Computed values

Crystal	Symmetry	Case	Theory	Result
CdZnCl4	C2/m	sheet, 2 layers	PBE+D3(BJ)	mean distance to the nearest neighbour 2.513 Å; height between the outermost atoms 8.763 Å; mean spacing of the layers 5.882 Å
bcc V	-	(110) face, 8.5 Å thick film	PBE	mean distance to the nearest neighbour 2.487 Å; distance between the film's outermost nuclei 6.091 Å; shortest distance between two atoms 2.487 Å
TiO2	Pnma	(001) surface, 18.0 Å film	PBEsol	mean distance to the nearest neighbour 1.829 Å; distance between the film's outermost nuclei 16.73 Å; shortest distance between two atoms 1.769 Å
FePS3	C2/m, #12	sheet, 2L	rev-vdW-DF2	mean distance to the nearest neighbour 2.130 Å; height between the outermost atoms 9.432 Å; mean spacing of the layers 6.301 Å